| Formula | Symmetry | System | Theory | Remark | Defect formation energy [eV] |
|---|---|---|---|---|---|
| Zn6MgSe7 | R3m | point defect V_Se⁰ (site 2 of 7), supercell size: 42 atoms, reference: pure elements | DFT-PBEsol | - | 3.5 |
| AlZnMg6 | P3m1 | point defect Mg_Zn⁰, supercell size: 72 atoms, reference: pure elements | optB88-vdW | doubtful: it includes the strain energy of another functional's geometry | 0.4 |
| Ba3MgLa3Se8 | R-3m | neutral La vacancy, 30-atom cell, from the pure elements | DFT-PBEsol | - | 5.1 |
| InLa2Si2 | P4/mbm | point defect V_Si⁰, supercell size: 30 atoms, reference: pure elements | DFT-r2SCAN | - | 1.2 |
| TaNb4Ga3 | C2/c | neutral Ta vacancy, 32-atom cell, from the pure elements | DFT-PBEsol | - | 2.5 |
| NiRuY2 | Fm-3m | point defect V_Ni⁰, supercell size: 32 atoms, reference: pure elements | SevenNet-l3i5 (machine-learned potential) | - | 0.7 |
| CrScMgS4 | Imma | point defect Sc_Mg⁰, supercell size: 28 atoms, reference: pure elements | DFT-PBEsol | - | -0.5 |
| La4Ni3Pb4 | R3 | neutral Ni-on-Pb antisite (7-fold site), 33-atom cell, from the pure elements | DFT-r2SCAN | - | -0.3 |
| ordered In0.125Ga0.375Al0.5As | Pm | point defect V_As⁰ (site 6 of 8), supercell size: 64 atoms, reference: pure elements | DFT-r2SCAN | - | 4.6 |
| Y3Mg2 | P4/mmm | point defect Y_i⁰, supercell of 40 atoms, under yttrium-rich conditions | DFT (LDA) | doubtful: it includes the strain energy of another functional's geometry | 1.7 |
| AlGa6P5As2 | Cm | point defect V_P⁰ (site 5 of 5), supercell size: 42 atoms, reference: pure elements | DFT (LDA) | doubtful: it includes the strain energy of another functional's geometry | 4.0 |
| BiFeO4 | I41md | point defect Bi_Fe⁰, supercell size: 36 atoms, reference: pure elements | DFT-PBEsol | - | 1.2 |
| Cd6MgSe6Te | R3m | point defect Mg_Cd⁰ (site 5 of 6), supercell size: 42 atoms, reference: pure elements | DFT-HSE06 | doubtful: it includes the strain energy of another functional's geometry | -1.3 |
| LaIr2Zn2B | P4/mmm | neutral Zn-on-B antisite, 24-atom cell, from the pure elements | r2SCAN-L | doubtful: it includes the strain energy of another functional's geometry | 2.2 |
| BiHgRbBr6 | P312 | point defect Ar_i⁰, supercell size: 27 atoms, reference: pure elements | SCAN+rVV10 | doubtful: it includes the strain energy of another functional's geometry | 0.3 |
| Sn2Si4C3Ge3 | P1 | point defect V_Si⁰ (site 4 of 4), supercell size: 24 atoms, reference: pure elements | DFT (LDA) | doubtful: it includes the strain energy of another functional's geometry | 0.3 |
| MoTaS2Se2 | Pmc21 | point defect Se_S⁰ (next to 1 Mo and 2 Ta), supercell size: 24 atoms, reference: pure elements | PET-MAD-S 1.6 (machine-learned potential) | doubtful: it includes the strain energy of another functional's geometry | 0.6 |
| ordered Ta0.5Nb0.5W3 | Cmmm | point defect V_Nb⁰, supercell size: 32 atoms, reference: pure elements | DFT-HSE06 | doubtful: it includes the strain energy of another functional's geometry | 5.3 |
| NaInGe2O6 | C2/c | neutral F interstitial, 40-atom cell, from the pure elements | DFT-HSE06 | - | 0.2 |
| Ga6P4SbAs | C222 | point defect As_Ga⁰ (next to 4 P), supercell size: 48 atoms, reference: pure elements | DFT (LDA) | doubtful: it includes the strain energy of another functional's geometry | 2.1 |
| Sn8Ge2S9Se | P1 | neutral Ge-on-S antisite (site 7 of 9), 40-atom cell, from the pure elements | DFT (LDA) | doubtful: it includes the strain energy of another functional's geometry | 2.0 |
| Ta5Nb4Pd | P4/mmm | neutral Ta vacancy (next to 8 Nb and 6 Ta), 40-atom cell, from the pure elements | DFT-r2SCAN | - | 3.2 |
| Zr2Y3CaN6 | C2/m | point defect V_N⁰ (next to 2 Ca, 3 Y and 1 Zr), supercell size: 36 atoms, reference: pure elements | DFT-HSE06 | doubtful: it includes the strain energy of another functional's geometry | 3.5 |
| ordered Mg0.2Cd0.4Zn0.4O | I-4m2 | point defect V_O⁰ (next to 4 Zn), supercell size: 50 atoms, reference: pure elements | DFT-PBEsol | - | 3.8 |